Simulation summary

Crystal & System & Theory & Remark & Result \\
\hline
amorphous SiOₓ with x = 1.75 (modelled as Si40O70) & reaction Si-O + HCl → Si-Cl + H-O of one molecule with one Si-O bond, at the bond with the lowest transition state found & PBE0-D3(BJ) on r²SCAN+rVV10 geometries & barely checked against measurements; the glass is a bond-switching model; probably about 0.2 eV too low, to judge by coupled cluster on molecules & activation barrier (from the molecule's lowest state beside the bond) 0.58 eV \\
m-ZrO2(-111) with a fluorinated surface holding 18.0 F atoms per nm² & etch step *ZrF4 + HCl(g) → *ZrF4-Cl + H (on 1 O), where Cl is shared with Zr (HCl splitting its H-Cl bond), site Zr initially bonded to O at 1.97, 1.99, 2.24 Å and F at 2.02, 2.07, 2.16, 2.36 Å, 1.33 nm² cell & rev-vdW-DF2//r²SCAN+rVV10 & not checked against measurements; a lower path may exist; the saddle may be that of another motion; the surface is metastable, as it has a lower form & activation barrier (from the adsorbed state) 1.55 eV; transition-state energy (relative to the separated reactants) 1.22 eV; overall barrier (largest rise from any state to a later one) 1.55 eV \\
dimerized Ge(100)-(2×1) with one OH at the same end of every dimer in the row and one H at the opposite end & etch step (*Ge)2(*GeH)Ge(OH) + HCl(g) → (*Ge)2GeCl(OH) + *GeH2 (HCl breaking the Ge-Ge dimer bond), Ge with initial-state bonds to O at 1.80 Å and to Ge at 2.44, 2.45 and 2.51 Å, 2.51 Å bond cleaving, in a 1.28 nm² cell & RPBE//r²SCAN+rVV10 & r2SCAN+rVV10 missed its lab check on barriers; a higher saddle may lie on the way; a lower path may exist; a proton is already shared or passed in the adsorbed state & activation barrier (from the adsorbed state) 1.50 eV \\
otherwise clean Si0.5Ge0.5(001)-2×1, strained to the lattice of Si (−2.0%) & reaction SiHCl* → SiCl* + H* (decomposition of an adsorbed fragment; the group's H moves to a surface Si atom that is two bonds from its site) bridging the two atoms of one dimer (Si and Si), 2.36 nm² cell & r²SCAN+rVV10 & this method missed its lab check on barriers; one random arrangement of the alloy & activation barrier 1.18 eV; reverse barrier 1.11 eV \\
hydroxylated monoclinic HfO2(-111), with 2.3 terminal OH, 2.3 bridging OH and 2.3 H2O per nm² & reaction O-H* + Si2Cl6 → O-Si(SiCl3)Cl2* + HCl (first ligand exchange; SiCl3 = trichlorosilyl), 1.31 nm² cell & RPBE//r²SCAN+rVV10 & r2SCAN+rVV10 missed its lab check on barriers; other bonds change too; the saddle covers only part of the step & activation barrier (largest rise from a minimum to a saddle) 0.35 eV; transition-state energy (relative to the separated reactants) 0.84 eV; reverse barrier (from an intermediate) 0.75 eV; overall barrier (largest rise from any state to a later one, desorption included) 0.84 eV \\
(110) face of GaAs with no preadsorbed species & etch step (*As)2(*AsBr)GaBr → the surface without it + GaBr(g) (GaBr leaving; once the site has reacted with 1 Br2), cell area 1.35 nm² & HSE06-D3(BJ)//r²SCAN+rVV10 & not checked against measurements; a spin crossing wasn't calculated; a structure isn't fully relaxed; it's only for a move to another site; its electronic state is in doubt; the saddle may be that of another motion & activation barrier 2.67 eV; reverse barrier (from the adsorbed products) 1.01 eV \\
H-terminated (111) face of diamond & reaction NH2(g) + H* → NH3(g) (abstraction by a radical) at a surface C atom, 0.88 nm² supercell & r²SCAN+rVV10 & this method missed its lab check on barriers & activation barrier (from the adsorbed state) 0.11 eV; transition-state energy (relative to the separated reactants) -0.07 eV; reverse barrier (from the adsorbed products) 0.58 eV; overall barrier (largest rise from any state to a later one, desorption included) 0.24 eV \\
hydrogen-passivated Si(100)-2×1 surface with one H bonded to each dimer Si atom & reaction Si-H* + W(NtBu)2(NMe2)2 → Si-NMe2* + WH(NtBu)2(NMe2) (ligand's swap with surface hydrogen), cell area 1.18 nm² & rev-vdW-DF2//r²SCAN+rVV10 & not checked against measurements & activation barrier (from the adsorbed state) 0.91 eV; transition-state energy (relative to the separated reactants) 0.16 eV; reverse barrier (from the adsorbed products) 0.65 eV; overall barrier (largest rise from any state to a later one, desorption included) 0.91 eV \\
amorphous-phase Zn2SiO4 & reaction Zn-O + H2 → Zn-H + H-O of one molecule with one Zn-O bond, site: one bond selected for low TS energy, length: 3.4 Å, attacked Zn neighbours: 3 O, leaving O neighbours: 1 Si + 1 Zn, angles to the bond at O: 107°, 120° & r²SCAN+rVV10 & barely checked against measurements; a learned potential made the glass; other bonds change too; probably about 0.2 eV too low, to judge by coupled cluster on molecules; the search is unsure in glasses with a metal; reducing the cations instead may be far more favourable; the attacked bond doesn't fully break & activation barrier (from the molecule's lowest state beside the bond) 0.10 eV \\
Re(0001) clean surface & reaction AlMe3 → AlMe2* + Me* (dissociative adsorption), 1.05 nm² supercell & rev-vdW-DF2//r²SCAN+rVV10 & r2SCAN+rVV10 missed its lab check on barriers & activation barrier (from the adsorbed state) 0.02 eV; transition-state energy (relative to the separated reactants) -1.71 eV; reverse barrier 0.41 eV; overall barrier (largest rise from any state to a later one) 0.02 eV \\
amorphous SiO2 surface with 1.4 free OH/nm² & etch step (*O)2Si(OH)2 + H2O(g) + H2O(g) → (*O)Si(OH)3 + *OH + H2O(g) (H2O breaking the Si-O back bond, with a second H2O as the proton's relay; once the site has reacted with 1 H2O), initial d(Si-O) = 1.61, 1.62, 1.63, 1.63 Å at the reacting Si, 1.63 Å bond broken, cell area 1.45 nm² & RPBE//r²SCAN+rVV10 & r2SCAN+rVV10 missed its lab check on barriers; one patch of a glass that a learned potential made; one site of one small amorphous model; the barrier may be largely the molecule's release from another site; the surface is metastable, as it has a lower form & activation barrier (from the adsorbed state) 0.70 eV; transition-state energy (relative to the separated reactants) 0.63 eV; reverse barrier (from the adsorbed products) 0.49 eV \\
(0001) surface of β-Si3N4 covered with NH2 (6.0 nm⁻²) and NH (6.0 nm⁻²) & reaction Ta-N-H* + TiCl4 → Ta-N-TiCl3* + HCl (next cycle's ligand exchange; following N-H* + TaCl5 → N-TaCl4* + HCl and then N-TaCl4* + NH3 → N-TaCl3(NH2)* + HCl and then N-TaCl3(NH2)* + NH3 → N-TaCl2(NH2)2* + HCl and then N-TaCl2(NH2)2* + NH3 → N-TaCl(NH2)3* + HCl and then N-TaCl(NH2)3* + NH3 → N-Ta(NH2)4* + HCl; the grafted Ta is bonded to one NH of the surface), cell area 1.50 nm² & rev-vdW-DF2//r²SCAN+rVV10 & r2SCAN+rVV10 missed its lab check on barriers; a higher saddle may lie on the way; the saddle covers only a later part of the step & activation barrier (from the start of the path) 1.20 eV; transition-state energy (relative to the separated reactants) -0.69 eV; overall barrier (largest rise from any state to a later one, desorption included) 1.55 eV \\
hydroxylated hexagonal La2O3(0001) with a surface OH concentration of 10.0 × 10¹⁴ cm⁻² & reaction OH* + N2H4 → NHNH2* + H2O (surface group's replacement), 1.20 nm² supercell & HSE06-D3(BJ)//r²SCAN+rVV10 & not checked against measurements; the barrier may be largely the molecule's release from another site; the saddle may be that of another motion & activation barrier (from the adsorbed state) 1.11 eV; transition-state energy (relative to the separated reactants) 0.26 eV; reverse barrier (from the adsorbed products) 0.08 eV; overall barrier (largest rise from any state to a later one, desorption included) 1.55 eV \\
Cu(111) clean surface & reaction F* + BF2* → BF3 (ligand's removal by a reducing agent's fragment; following BF3 → BF2* + F*; the grafted B is bonded to two Cu of the surface), 0.88 nm² supercell & RPBE//r²SCAN+rVV10 & not checked against measurements & activation barrier 0.22 eV; reverse barrier (from the adsorbed products) 1.90 eV \\
amorphous GeS2 & reaction S-S + CH3OH → S-OCH3 + H-S of one molecule with one S-S bond, at the bond with the lowest transition state found & r²SCAN+rVV10 & barely checked against measurements; a learned potential made the glass; probably about 0.2 eV too low, to judge by coupled cluster on molecules; a higher saddle may lie on the way & activation barrier (from the molecule's lowest state beside the bond) 2.34 eV \\
bare a-Al2O3 & ligand transfer O* + BBr3 → O-BBr2* + Br*, which hands Br to a top Al atom (originally bonded to 3 O), 1.11 nm² supercell & r²SCAN+rVV10 & not checked against measurements; no saddle was found; one patch of a glass that a learned potential made; the barrier from the intact adsorbed state is unknown & activation barrier (from the start of the path) 0.00 eV \\
amorphous SiOCN (hydrogen content 11 at.%, cell composition Si40O40N18C10H14) & reaction Si-O + H2S → Si-SH + H-O of one molecule with one Si-O bond, at the bond site of the lowest-energy saddle point identified & PBE0-D3(BJ) on r²SCAN+rVV10 geometries & barely checked against measurements; the glass is a bond-switching model; probably about 0.2 eV too low, to judge by coupled cluster on molecules & activation barrier (from the molecule's lowest state beside the bond) 1.57 eV \\
hydroxyl-terminated β-Ga2O3(010), 5.8 terminal OH and 5.8 bridging OH per nm² & reaction O-ZnMe* + H2O → O-Zn(OH)* + CH4 (co-reactant's ligand exchange; following O-H* + ZnMe2 → O-ZnMe* + CH4; the grafted Zn is bonded to one O and two OH of the surface), 1.37 nm² supercell & ωB97M-V//r²SCAN+rVV10 & r2SCAN+rVV10 missed its lab check on barriers & activation barrier (from the adsorbed state) 1.21 eV; transition-state energy (relative to the separated reactants) 0.44 eV; reverse barrier (from the adsorbed products) 0.66 eV \\
amorphous-phase In2O3 & reaction In-O + H2 → In-H + H-O of one molecule with one In-O bond, one In–O bond (2.13 Å, chosen for a low saddle-point energy), In under attack 5-fold coordinated by O, leaving O 4-fold by In at 102°, 112° and 141° to the bond & r²SCAN+rVV10 & barely checked against measurements; a learned potential made the glass; other bonds change too; probably about 0.2 eV too low, to judge by coupled cluster on molecules; the search is unsure in glasses with a metal; reducing the cations instead may be far more favourable; next to no barrier is left with zero-point energy & activation barrier (from the molecule's lowest state beside the bond) 0.02 eV \\
Co(0001) clean surface & reaction WCl5 → WCl4* + Cl* (dissociative adsorption), 0.84 nm² supercell & r²SCAN+rVV10 & this method missed its lab check on barriers; its electronic state is in doubt & activation barrier (from the adsorbed state) 0.17 eV; reverse barrier 0.23 eV \\
amorphous-phase InGaZnO4 & reaction Zn-O + NH3 → Zn-NH2 + H-O of one molecule with one Zn-O bond, typical Zn–O bond of 1.97 Å, with 5 O around the attacked Zn and 1 Ga, 1 Zn and 1 In on the leaving O, at angles of 99° and 126° to the bond & PBE0-D3(BJ) on r²SCAN+rVV10 geometries & barely checked against measurements; a learned potential made the glass; other bonds change too; probably about 0.2 eV too low, to judge by coupled cluster on molecules; the search is unsure in glasses with a metal; includes the molecule's move from another atom, where it may react more easily; the attacked bond doesn't fully break & activation barrier (from the molecule's lowest state beside the bond) 1.19 eV \\
(110)-oriented InP with a clean surface & etch step CCl4(g) → CCl3 (near the surface, with no covalent bond to it) + Cl (on 1 In) (CCl4 breaking its C-Cl bond), 1.47 nm² supercell & HSE06-D3(BJ)//r²SCAN+rVV10 & not checked against measurements & activation barrier (from the adsorbed state) 0.84 eV; transition-state energy (relative to the separated reactants) 0.26 eV; reverse barrier 0.16 eV; overall barrier (largest rise from any state to a later one) 0.84 eV \\
amorphous-phase Nb2O5 & reaction Nb-O + H2S → Nb-SH + H-O of one molecule with one Nb-O bond, at the bond site of the lowest-energy saddle point identified & r²SCAN on r²SCAN+rVV10 geometries & barely checked against measurements; a learned potential made the glass; probably about 0.2 eV too low, to judge by coupled cluster on molecules; the search is unsure in glasses with a metal; the molecule may have easier ways to react; the attacked bond doesn't fully break; a higher saddle may lie on the way & activation barrier (from the molecule's lowest state beside the bond) 0.23 eV \\
otherwise H-covered 3C-SiC(001)-2×1 & reaction SiH2Cl* + H* → SiH2* + HCl(g) (elimination from an adsorbed fragment; the group's Cl leaves with the other site's H, and its Si atom bonds to that site) at the two atoms of one dimer (Si-SiH2Cl and Si-H), 1.52 nm² cell & ωB97M-V//r²SCAN+rVV10 & not checked against measurements; a higher saddle may lie on the way; other bonds change too & activation barrier 3.18 eV; reverse barrier (from the adsorbed products) 0.34 eV \\
amorphous-phase HfSiO4 & reaction Hf-O + CH3OH → Hf-OCH3 + H-O of one molecule with one Hf-O bond, at the bond site of the lowest-energy saddle point identified & r²SCAN on r²SCAN+rVV10 geometries & barely checked against measurements; a learned potential made the glass; probably about 0.2 eV too low, to judge by coupled cluster on molecules; the search is unsure in glasses with a metal; includes the molecule's move from another atom, where it may react more easily & activation barrier (from the molecule's lowest state beside the bond) 0.36 eV \\
borophosphosilicate glass (Si28B6P4O75, B:P:Si = 3:2:14) & reaction P=O + HCl → P(Cl)-OH of one molecule with one P=O bond, average of 2 typical bonds & r²SCAN on r²SCAN+rVV10 geometries & barely checked against measurements; the glass is a bond-switching model; probably about 0.2 eV too low, to judge by coupled cluster on molecules; many such bonds gave no path; the molecule may have easier ways to react & activation barrier (from the molecule's lowest state beside the bond) 1.39 eV \\
bare Ta(110) & reaction InMe3 → InMe2* + Me* (dissociative adsorption), 1.23 nm² cell & rev-vdW-DF2//r²SCAN+rVV10 & r2SCAN+rVV10 missed its lab check on barriers & activation barrier (from the adsorbed state) 0.01 eV; transition-state energy (relative to the separated reactants) -2.03 eV; reverse barrier 0.97 eV \\
amorphous-phase MgSiO3 & reaction Si-O + H2 → Si-H + H-O of one molecule with one Si-O bond, one site chosen for a low-lying TS, bond length 1.56 Å, attacked Si neighbors: 4 O, leaving O neighbors: 1 Si + 1 Mg, Si–O–Mg angle: 144° & r²SCAN+rVV10 & barely checked against measurements; a learned potential made the glass; probably about 0.2 eV too low, to judge by coupled cluster on molecules; the search is unsure in glasses with a metal; includes the molecule's move from another atom, where it may react more easily; the attacked bond doesn't fully break & activation barrier (from the molecule's lowest state beside the bond) 1.79 eV \\
amorphous-phase LaAlO3 & reaction Al-O + H2O → Al-OH + H-O of one molecule with one Al-O bond, at one 1.76 Å bond picked for a low transition state and for a low product, with the attacked Al bonded to 4 O, and the leaving O to 2 Al and 1 La at angles of 95° and 121° to the bond & rev-vdW-DF2 on r²SCAN+rVV10 geometries & barely checked against measurements; a learned potential made the glass; other bonds change too; probably about 0.2 eV too low, to judge by coupled cluster on molecules; the search is unsure in glasses with a metal; includes the molecule's move from another atom, where it may react more easily; next to no barrier is left with zero-point energy; the attacked bond doesn't fully break & activation barrier (from the molecule's lowest state beside the bond) 0.04 eV \\
W(110) with 0.9 I per nm² on its terrace & etch step *W + *I → WI(g) (the W is an adatom, and takes I from the terrace), 1.13 nm² cell & r²SCAN+rVV10 & not checked against measurements; a higher saddle may lie on the way; the saddle may be that of another motion & activation barrier 0.69 eV; reverse barrier (from an intermediate) 0.18 eV \\
Nb(110) bearing 7.3 terrace F per nm² & etch step *NbOF + *F → NbOF2(g) (the Nb is an adatom, and takes F from the terrace), 1.23 nm² supercell & r²SCAN+rVV10 & not checked against measurements; a higher saddle may lie on the way; a structure isn't fully relaxed; its electronic state is in doubt & activation barrier 0.59 eV; reverse barrier (from the adsorbed products) 0.23 eV \\